DFT results

Calculations on the (100) surface of body-centered cubic molybdenum with 8.2 fluorine atoms per square nanometer randomly deposited and then annealed (averaged over 2 configurations, surface cell area 159 Å²) with DFT-r2SCAN (remark: not checked against measurements; the bare face reconstructs in this cell) yield a fraction of reflected electrons that keep their in-plane wavevector of 0.61 and a fraction of electrons reflected into another band of 0.40.
Calculations on hcp Ru(11$\bar{2}$0) with a C coverage of 7.5 atoms/nm², randomly deposited and annealed (averaged over 2 configurations, surface cell area 80 Å²) with DFT-r2SCAN (remark: not checked against measurements) yield a fraction of reflected electrons that keep their in-plane wavevector of 0.41 and a fraction of electrons reflected into another band of 0.60.
With DFT-r2SCAN, we obtain for fcc Cu(111) with a single H adatom per supercell (lateral cell area of 89 Å²) (remark: not checked against measurements) a fraction of reflected electrons that keep their in-plane wavevector of 0.79 and a fraction of electrons reflected into another band of 0.00.
With DFT-r2SCAN, we obtain for fcc Ir(110) with one adsorbed O atom per cell (125 Å² surface cell) (remark: not checked against measurements) a fraction of reflected electrons that keep their in-plane wavevector of 0.79 and a fraction of electrons reflected into another band of 0.31.